{"compound": "Li2CuSn2", "space_group": "I41/amd", "system": "r2SCAN structure", "method": "HSE06 + Boltzmann transport with a constant mean free path", "remark": "the same calculation in r2SCAN missed its lab check", "n_H(295 K) from the magnitude of the mean Hall coefficient [×10²² cm⁻³]": 1.14, "Hall mobility per nm of mean free path at 295 K [cm²/Vs]": 3.07}
{"compound": "anatase TiO2:Al (2 Al replacing Ti, 1 O vacancy, 8-formula-unit cell)", "system": "lowest arrangement found, (101) film at -2% biaxial strain, space group P-1, the ideal anatase cell's axes, single domain at 0 K and fixed strain", "method": "r2SCAN+rVV10 with PBEsol's Born charges and ε∞", "remark": "this method missed its lab check; the anatase cell is partly reconstructed; functionals give different space groups; for one orientation of the dopants", "average static permittivity ⟨ε_s⟩": 18.7, "static k value in the film thickness direction": 16.7, "static dielectric tensor component ε_aa": 15.9, "static permittivity ε_b": 21.1, "static relative permittivity along the c axis": 19.0}
{"compound": "Al2O3 (amorphous, surface OH: 7.2 nm⁻²)", "system": "band of the bend of OH bonded to Al (one mode per cell) at the reacting site before the step O-H* + SiMe3(NMe2) → O-SiMe3* + HNMe2, cell covering 1.1 square nanometres", "method": "DFT-PBEsol", "remark": "not checked against measurements; one small patch, and a learned potential made the glass; rough, from few k-points", "IR band intensity per simulation cell (sum over both field directions parallel to the surface) [km/mol]": 110}
{"compound": "gas-phase cleavage of the parent ion RhCl3⁺ into the fragment ion RhCl2⁺ and atomic Cl", "method": "ωB97M-V//ωB97X-D3(BJ)", "remark": "not checked against measurements; a ground state's spin is unsure", "0 K dissociation energy [eV]": 1.97}